* NiAu3As8 (R-3): r2SCAN Re(ε) at 633 nm 4.8, dielectric loss factor ε″ at 633 nm wavelength 29
* monoclinic La5Sn (#12): r2SCAN Re(ε) at 633 nm -11, dielectric loss factor ε″ at 633 nm wavelength 22
* monoclinic Zr4PdPt3 (#6): r2SCAN Re(ε) at 633 nm 1.7, dielectric loss factor ε″ at 633 nm wavelength 20
* Y2Pd3Au2 (C2/m): r2SCAN Re(ε) at 633 nm 0.45, dielectric loss factor ε″ at 633 nm wavelength 14
* La2Ru5B4 (Fmmm): r2SCAN Re(ε) at 633 nm 4.1, dielectric loss factor ε″ at 633 nm wavelength 14
* monoclinic Ca2ZnIn3 (#8): r2SCAN Re(ε) at 633 nm 0.55, dielectric loss factor ε″ at 633 nm wavelength 30
* rhombohedral Mg3Ni2Sn2 (#166): r2SCAN Re(ε) at 633 nm 0.28, dielectric loss factor ε″ at 633 nm wavelength 21
* Mg3Pd2Zn4 (C2/m): r2SCAN Re(ε) at 633 nm -15, dielectric loss factor ε″ at 633 nm wavelength 17
* tetragonal RhIrAl2 (#123): r2SCAN Re(ε) at 633 nm 1.5, dielectric loss factor ε″ at 633 nm wavelength 14
* orthorhombic HoRhSi (#62): r2SCAN Re(ε) at 633 nm 5.6, dielectric loss factor ε″ at 633 nm wavelength 13
* tetragonal ordered Hf0.5Ti0.5SiAs (#99): r2SCAN Re(ε) at 633 nm 11, dielectric loss factor ε″ at 633 nm wavelength 16
* Zn3Ga4Al (R-3m): r2SCAN Re(ε) at 633 nm -43, dielectric loss factor ε″ at 633 nm wavelength 26